{"compound": "Cu single atom on pristine 1T-phase SnS2 monolayer, free-standing", "system": "at the transition state for crossing the sheet", "method": "r²SCAN+rVV10", "remark": "the spin state depends on the k-mesh", "Hirshfeld moment of Cu [μB]": 0.02, "net spin moment [μB]": 1}
{"compound": "one Cu atom on a free-standing octahedral (1T) HfSe2 monolayer missing one Se atom from the upper face and a nearest Se atom from the lower face", "system": "at the transition state for crossing the sheet", "method": "r²SCAN+rVV10", "remark": "the spin state depends on the k-mesh", "Hirshfeld moment of Cu [μB]": 0.01, "net spin moment [μB]": 1}
{"compound": "Cu (single atom) / free-standing pristine 1L InSe", "system": "as adsorbed", "method": "r²SCAN+rVV10", "remark": "the spin state depends on the k-mesh", "Hirshfeld moment of Cu [μB]": 0.03, "net spin moment [μB]": 1}
{"compound": "one Cu atom on a free-standing octahedral (1T) HfS2 monolayer missing one S atom from its upper face", "system": "at the transition state for crossing the sheet", "method": "r²SCAN+rVV10", "remark": "the spin state depends on the k-mesh", "Hirshfeld moment of Cu [μB]": 0.00, "net spin moment [μB]": 1}